* (010)-oriented CoAg$_{2}$Cu surface in C2/m, 8.0-Å-thick slab: DFT-PBEsol ⟨d$_{NN}$⟩ 2.496 Å, height difference between the highest and lowest nuclei in the film 6.863 Å, minimum nearest-neighbour distance 2.234 Å
* (100)-oriented In$_{5}$As$_{3}$Sb$_{2}$ surface in I-4m2, 4.4-Å-thick slab: DFT-PBEsol ⟨d$_{NN}$⟩ 2.652 Å, height difference between the highest and lowest nuclei in the film 3.365 Å, minimum nearest-neighbour distance 2.586 Å
* stishovite (silicon dioxide) in P4$_{2}$/mnm, (110)-oriented surface, 14.8-Å-thick slab: DFT-PBEsol ⟨d$_{NN}$⟩ 1.743 Å, height difference between the highest and lowest nuclei in the film 14.27 Å, minimum nearest-neighbour distance 1.675 Å
* SnGeSb4Se8 in Cm, sheet, 1 layer: PBE+D3(BJ) ⟨d$_{NN}$⟩ 2.774 Å, thickness between the outermost atoms 10.61 Å, unit-cell parameter a 4.000 Å, unit-cell parameter b 6.933 Å